| Compound | Case | Functional | Remark | Result |
|---|---|---|---|---|
| (2×1)-reconstructed Si(100) surface with each dimer atom capped by a single H | etch step (*Si)2(*SiH)SiF + HF(g) + H2O(g) → (*Si)(*SiH)SiF2 + *SiH + H2O(g) (HF breaking the Si-Si back bond, with H2O as the proton's relay; doped with As; As in place of a subsurface Si, two bonds from the site), 1.18 nm² supercell | rev-vdW-DF2//r²SCAN+rVV10 | r2SCAN+rVV10 missed its lab check on barriers; a lower path may exist; a state is metallic, and so sensitive to the k-mesh; for very heavy doping, and the dopant's effect is uncertain by about 0.1 eV | activation barrier relative to the adsorbed reactants 1.25 eV; energy of the transition state with respect to the infinitely separated reactants 0.37 eV; transition-state energy relative to the adsorbed products 1.39 eV |
| α-quartz SiO2(10-10) with 7.6 vicinal silanols per nm² | etch step (*O)3SiF + HF(g) → (*O)2SiF2 + *OH (HF breaking the Si-O back bond, with a neighbouring group of the surface as the proton's relay), 1.31 nm² cell | HSE06-D3(BJ)//r²SCAN+rVV10 with a ωB97M-V cluster correction | r2SCAN+rVV10 missed its lab check on barriers | activation barrier relative to the adsorbed reactants 1.83 eV; energy of the transition state with respect to the infinitely separated reactants 1.18 eV; Ea,rev 1.50 eV |
| bare Ge(100), with buckled dimers (p(2×2)) | reaction H2S → SH* + H* (dissociative adsorption), 1.28 nm² cell | r²SCAN+rVV10 | this method missed its lab check on barriers | activation barrier relative to the adsorbed state 0.20 eV; ETS − E(separated reactants) -0.59 eV; Ea,rev 0.95 eV |